[r2SCAN] orthorhombic KO6Se2Y (Pnma, no. 62): bandgap (r2SCAN, SOC not included) = 4.74 eV
[r2SCAN] rhombohedral K3La3S8Ti (R-3m, no. 166): bandgap (r2SCAN, SOC not included) = 1.81 eV
[r2SCAN] monoclinic CaCuN (C2/c, no. 15): bandgap (r2SCAN, SOC not included) = 0.75 eV
[r2SCAN] K2RaBr6 (P-1): bandgap (r2SCAN, SOC not included) = 2.33 eV
[r2SCAN] K2SnCl4·H2O (Pnma): bandgap (r2SCAN, SOC not included) = 4.15 eV
[r2SCAN] orthorhombic F2OZn2 (Ibam, no. 72): bandgap (r2SCAN, SOC not included) = 2.10 eV
[r2SCAN] Tl3In2Br5 (C2/m): bandgap (r2SCAN, SOC not included) = 1.77 eV
[r2SCAN] trigonal BaS3Sr2 (P-3m1, no. 164): bandgap (r2SCAN, SOC not included) = 2.68 eV